CoPdAu<sub>2</sub>In [No. 156] | PET-OMat-S (machine-learned potential) (remark: not the ground state) | C<sub>44</sub>: 25.38 GPa | Hill-averaged Poisson ratio: 0.413 | polycrystalline longitudinal sound velocity: 3.317 km/s | aggregate shear-wave velocity V<sub>S</sub>: 1.276 km/s | elastic Debye temperature θ<sub>D</sub>: 162.6 K
TlGaCl<sub>3</sub>F<sub>3</sub> [No. 1] | BLYP (remark: doubtful) | directional harmonic mean hole mass ⟨1/m<sub>h</sub>*⟩⁻¹: 1.209 mₑ
Hg2Zn3SSe4 [R3m] | Stillinger-Weber (force field) | G<sub>VRH</sub>: 25.99 GPa | Hill Young's modulus E<sub>H</sub>: 68.73 GPa | C<sub>11</sub>: 106.3 GPa | C<sub>12</sub>: 48.56 GPa | C<sub>13</sub>: 42.76 GPa | C<sub>33</sub>: 100.1 GPa
Sn5SSe3Te [R3m], -1.5% uniaxial strain along [0001] | r2SCAN meta-GGA | avg. transverse strain ε<sub>T</sub>: -0.088 %
CsLiCu<sub>2</sub>Br<sub>4</sub> [No. 23], +1% uniaxial strain along [100] | MACE-MPA-0+D3(BJ) (machine-learned potential) | volume: 31.4 Å³ per atom
ZrTe (zirconium monotelluride) [No. 187], +1.5% uniaxial strain along [11-20], other dimensions held | HSE06 hybrid DFT (remark: without LO-TO splitting) | ω<sub>max</sub>(Γ): 209 1/cm
CuC<sub>4</sub>N<sub>2</sub>H<sub>4</sub>Cl<sub>2</sub> [No. 12], at 6 GPa | PBEsol+SOC (remark: doubtful: the gap is so narrow that the bands may be crossed or inverted) | theoretical energy gap: 0.13 eV
CaMg5P4 [P-3m1], +1.6% biaxial strain in the (0001) plane | DFT (PBEsol) | lowest zone-centre optic mode frequency (negative when imaginary): 88.65 1/cm | average high-frequency dielectric constant: 8.834 | mean long-wavelength refractive index: 2.972 | Δn (n<sub>e</sub> − n<sub>o</sub>): 0.094
BeMg<sub>2</sub>Zn<sub>2</sub>Te<sub>5</sub> [No. 160], -2.4% uniaxial strain along [1-100] | r2SCAN meta-GGA (remark: without LO-TO splitting) | ω<sub>max</sub>(Γ): 468 1/cm
CaPb<sub>4</sub>S<sub>5</sub> [No. 71] | HSE06 hybrid DFT | theoretical energy gap: 1.32 eV
InSnS<sub>3</sub> [No. 162] | optPBE-vdW | ΔE<sub>f</sub>: -0.47 eV per atom
Ti<sub>4</sub>TaCu<sub>3</sub> [No. 123] | BLYP | D(E) averaged from about 0.2 eV below to about 0.2 eV above E<sub>F</sub>: 1.361 states/eV per atom
Na<sub>2</sub>LiSb [No. 194] | r2SCAN meta-GGA | ΔE<sub>f</sub>: -0.65 eV per atom
In<sub>6</sub>AlSb<sub>7</sub> [No. 160] | PET-OMat-S (machine-learned potential) | lowest zone-centre optic mode frequency (negative when imaginary): 18.99 1/cm | lattice thermal conductivity (κ<sub>xx</sub> + κ<sub>yy</sub> + κ<sub>zz</sub>)/3 at room temperature: 7.566 W/m·K | lattice thermal conductivity perpendicular to the c axis at room temperature: 8.034 W/m·K | κ<sub>L</sub>,c(300 K): 6.629 W/m·K | average κ<sub>L</sub> at room temperature (isotopically pure): 7.602 W/m·K
Ta<sub>2</sub>Ni<sub>3</sub>Rh [No. 166] | HSE06 hybrid DFT | theoretical energy gap: 0.00 eV
Li<sub>2</sub>MgZnAs<sub>2</sub> [No. 115] | r2SCAN meta-GGA | lowest zone-centre optic mode frequency (negative when imaginary): 107.2 1/cm